DFT results

With r2SCAN meta-GGA, we obtain for Sc$_5$Mg$_4$Al (space group P4/mmm) a d$_{NN}$(Sc–Al) of 2.97 Å and a d$_{NN}$(Sc–Mg) of 3.09 Å.

Calculations on ZrAu$_4$Ga$_2$ (space group R$\bar{3}$m) with r2SCAN meta-GGA yield a d$_{NN}$(Au–Ga) of 2.60 Å and a d$_{NN}$(Zr–Au) of 2.90 Å.

With r2SCAN meta-GGA, we obtain for Ca$_3$AlN (space group Pm$\bar{3}$m) a d$_{NN}$(Ca–N) of 2.45 Å and a d$_{NN}$(Ca–Al) of 3.46 Å.

Calculations on BaPd$_4$In$_2$Sn (space group R$\bar{3}$m) with r2SCAN meta-GGA yield a d$_{NN}$(Pd–Sn) of 2.64 Å, a d$_{NN}$(Pd–In) of 2.69 Å and a d$_{NN}$(Ba–Pd) of 3.45 Å.

Calculations on La$_2$Ir$_4$AuSn$_3$ (space group P$\bar{4}$m2) with r2SCAN meta-GGA yield a d$_{NN}$(Ir–Sn) of 2.59 Å, a d$_{NN}$(Ir–Au) of 2.71 Å and a d$_{NN}$(La–Ir) of 3.30 Å.

With r²SCAN+rVV10, we obtain for Zr$_2$SbSe$_6$ (space group C2/m) a d$_{NN}$(Zr–Se) of 2.67 Å and a d$_{NN}$(Sb–Se) of 2.75 Å.

With r2SCAN meta-GGA, we obtain for BaAg$_5$Sn$_2$ (space group Immm) a d$_{NN}$(Ag–Sn) of 2.71 Å, a minimum Ag–Ag interatomic distance of 2.73 Å and a d$_{NN}$(Ba–Sn) of 3.54 Å.

With r²SCAN+rVV10, we obtain for Cs$_2$CaMgAs$_2$ (space group P$\bar{4}$m2) a d$_{NN}$(Ca–As) of 2.86 Å, a d$_{NN}$(Mg–As) of 2.86 Å and a d$_{NN}$(Cs–As) of 3.79 Å.

Calculations on BaCmF$_5$ (space group C2/c) with r2SCAN meta-GGA yield a minimum Cm–F interatomic distance of 2.34 Å and a d$_{NN}$(Ba–F) of 2.70 Å.

With r2SCAN meta-GGA, we obtain for Hf4Fe2In5 (space group P2/m) a minimum Fe–Fe interatomic distance of 2.55 Å, a d$_{NN}$(Hf–Fe) of 2.58 Å, a d$_{NN}$(Fe–In) of 2.80 Å and a minimum In–In interatomic distance of 2.99 Å.

With r²SCAN+rVV10, we obtain for C$_{14}$H$_{26}$CdN$_2$O$_{12}$ (space group P$\bar{1}$) a d$_{NN}$(H–O) of 0.98 Å, a d$_{NN}$(H–C) of 1.08 Å, a d$_{NN}$(C–O) of 1.26 Å, a minimum C–C interatomic distance of 1.33 Å, a d$_{NN}$(N–C) of 1.34 Å and a d$_{NN}$(Cd–O) of 2.28 Å.

With r2SCAN meta-GGA, we obtain for ZrTi$_2$Ni$_2$ (space group P4/mbm) a minimum Ni–Ni interatomic distance of 2.54 Å, a d$_{NN}$(Ti–Ni) of 2.56 Å and a d$_{NN}$(Zr–Ni) of 2.82 Å.

Calculations on C$_{10}$H$_8$CuN$_2$O$_6$V$_2$ (space group P$\bar{1}$) with r²SCAN+rVV10 yield a d$_{NN}$(H–C) of 1.08 Å, a d$_{NN}$(N–C) of 1.33 Å, a d$_{NN}$(V–O) of 1.61 Å and a d$_{NN}$(Cu–O) of 1.90 Å.

With r2SCAN meta-GGA, we obtain for K$_2$Cu$_3$P$_4$O$_{12}$F$_4$ (space group P2$_1$/c) a d$_{NN}$(P–O) of 1.51 Å, a d$_{NN}$(P–F) of 1.57 Å, a d$_{NN}$(Cu–O) of 1.91 Å and a d$_{NN}$(K–O) of 2.70 Å.

Calculations on rubidium auride oxide (space group P6$_3$/mmc) with r²SCAN+rVV10 yield a d$_{NN}$(Rb–O) of 2.65 Å and a d$_{NN}$(Rb–Au) of 3.66 Å.

With r²SCAN+U, we obtain for RaCuP$_2$O$_7$ (space group P$\bar{1}$) a d$_{NN}$(P–O) of 1.49 Å, a d$_{NN}$(Cu–O) of 1.94 Å and a d$_{NN}$(Ra–O) of 2.83 Å.